DFT results

r2SCAN+rVV10 gives the band of the umbrella of CH3 bonded to N (2 modes per cell) at the reacting site after the step O-Hf(C5H5)(NMe2)2* → O-HfH(C5H5)(NMe2)* + MeN=CH2 (earlier: HfCp(NMe2)3 binds at O-H and loses NMe2 as HNMe2) on hydroxylated (101) face of α-cristobalite SiO2 with 4.9 OH nm⁻² present as single silanols (1.6 nm² cell) (remark: such values missed their lab check in r2SCAN+rVV10; the product may have lower forms) an intensity-weighted average harmonic wavenumber of 1454 cm^-1 and a harmonic wavenumber ν̃ of the deuterated analogue (D instead of H) of 1105 cm^-1.
r2SCAN+rVV10 predicts that a gain peak (mostly the Si-H stretch of SiH bonded to three Si; the lower in wavenumber of 2 such) in the infrared difference spectrum (after less before, reacting groups only, field normal to the surface, 20 cm-1 line width) of the step Si-H* + SiMe3(NMe2) → Si-SiMe3* + HNMe2 on Si(111):H with one H on every atop site (1.2 nm² cell) (remark: the product may have lower forms) has a harmonic vibrational wavenumber ν̃ of 2128 cm^-1.